Task: estimate the r²SCAN+rVV10 result for K3TaPo3Se in R3m, #160.
Answer: electron band mass 1.10 m_0

Task: estimate the r²SCAN+rVV10 result for YSb3Se6 in P21/m, #11.
Answer: hole effective mass at 4° from [101] 0.85 m_0, hole effective mass along [010] 0.88 m_0 and hole effective mass at 3° from [10−1] 2.4 m_0

Task: estimate the DFT (r2SCAN) result for KDyW2O8 in C2/c.
Answer: electron band mass 4.00 m_0

Q: What does r²SCAN+rVV10 give for NaTlNpS3 in P21/m, #11?
A: The electron band mass is 8.70 m_0.

Q: What does DFT (r2SCAN) give for ZnSn2F6 in P21/c, #14?
A: The electron m* (∥ b) is 0.98 m_0, the electron effective mass along a direction 18° from [100] is 1.2 m_0 and the electron mass 18° off the ab-plane normal is 2.3 m_0.

Task: estimate the DFT (r2SCAN) result for ScTiRhIr in F-43m, #216 (remark: elastically unstable).
Answer: crystallographic density D_x 10.3 g cm⁻³

Task: estimate the DFT (r2SCAN) result for AgInMo2O8 in C2, #5.
Answer: silver 4d occupation number per atom 9.8, centre of gravity of the occupied Ag 4d states with respect to the Fermi energy -2.24 eV, indium 5s occupation number per atom 0.5, centre of gravity of the occupied In 5s states with respect to the Fermi energy -7.57 eV, indium 5p occupation number per atom 0.7 and centre of gravity of the occupied In 5p states with respect to the Fermi energy -6.17 eV

Q: What does DFT (r2SCAN) give for Hf6RuAs2 in P-62m, #189?
A: The plasma frequency is 3.28 eV, the root-mean-square Fermi velocity is 3.33 ×10⁵ m/s, the ρλ is 16.6 ×10⁻¹⁶ Ω m², the minimum plasma frequency is 2.08 eV, the max. plasma freq. is 4.87 eV and the ρ_0λ along the best axis is 8.24 ×10⁻¹⁶ Ω m².

Q: What does r²SCAN+SOC give for Rb3Ac3ZrO8 in R-3m, #166?
A: The valence-band spin splitting Δ_v is 0.00 meV, the linear spin-splitting coefficient for holes is 0.00 eV Å, the spin splitting Δ_CB is 0.00 meV and the conduction-band spin-splitting constant α is 0.00 eV Å.

Q: What does DFT (r2SCAN) give for Na4Sc3PuS8 in R-3m, #166?
A: The hull distance is 17 meV per atom, the cohesive energy is 4.69 eV atom⁻¹, the crystallographic density D_x is 3.59 g cm⁻³ and the formation energy with SOC is -1.978 eV atom⁻¹.

Q: What does r²SCAN+rVV10 give for In2GaBi in P4/mmm, #123?
A: The interband part of Im ε(ω) at a photon energy of 3 eV is 7.9 and the interband part of Im ε(ω) at a photon energy of 5 eV is 1.5.

Q: What does DFT (r2SCAN) give for BaPt2Zn3 in Cmcm, #63?
A: The reflectivity at 450 nm is 50 %, the reflectivity at 550 nm is 60 %, the reflectivity at 633 nm is 60 % and the reflectivity at 650 nm is 60 %.

Q: What does r²SCAN+U shifted to the HSE06 gap give for ScTaVO6 in P42nm, #102?
A: The long-wavelength refractive index is 2.25, the ε_inf is 5.08, the n at 589 nm is 2.35, the Δn (long-wavelength limit) is 0.025, the Δn at 589 nm is 0.013 and the Abbe number V_d is 15.

Q: What does DFT (r2SCAN) give for CrCoRh2 in Pmmm, #47?
A: The plasma frequency is 4.55 eV, the root-mean-square Fermi velocity is 3.63 ×10⁵ m/s, the ρλ is 9.22 ×10⁻¹⁶ Ω m², the minimum plasma frequency is 4.40 eV, the max. plasma freq. is 4.76 eV and the ρ_0λ along the best axis is 8.45 ×10⁻¹⁶ Ω m².

Task: estimate the DFT (r2SCAN) result for Cu2Au2Ge in C2/m.
Answer: real relative permittivity (n² − k²) at 633 nm -11 and imaginary permittivity ε″ at 633 nm 18

Task: estimate the DFT (r2SCAN) result for Ca3Pu2TaN6 in C2/m.
Answer: 3d-projected local density of states at the Fermi level per eV per calcium atom 0.098, 6d-projected local density of states at the Fermi level per eV per plutonium atom 0.093, 5f-projected local density of states at the Fermi level per eV per plutonium atom 1.55, 5d-projected local density of states at the Fermi level per eV per tantalum atom 0.15 and 2p-projected local density of states at the Fermi level per eV per nitrogen atom 0.040